hexagonal La₂O₃, interstitial O (Oᵢ), charge +1, spin 1/2, about Ci symmetry, nucleus: La with 7 O at 2.29 to 2.73 Å, 2.6 Å from the atom with the most spin, mean of 2 alike by DFT-HSE06 (remark: this charge is never the stable one; the isotropic part lacks core polarization) -> isotropic HFCC for lanthanum-139 -4.58 MHz, lanthanum-139 axial hyperfine parameter b (with A∥ = a + 2b) 3.47 MHz